Computed values

r2SCAN gives MgAs$_2$O$_6$ (P$\bar{3}$1m) a shear modulus of 90.9 GPa, a tensile modulus of 227 GPa, a Poisson coefficient of 0.25, a calculated density of 5.00 g cm⁻³, a bulk modulus (K) of 140 GPa and a universal anisotropy index A^U of 0.81.
r2SCAN predicts that Ca$_3$ZnO$_4$ (P4/mmm) has a shear modulus of 79.4 GPa, a tensile modulus of 196 GPa, a Poisson coefficient of 0.23, a calculated density of 4.04 g cm⁻³, a bulk modulus (K) of 123 GPa and a universal anisotropy index A^U of 0.01.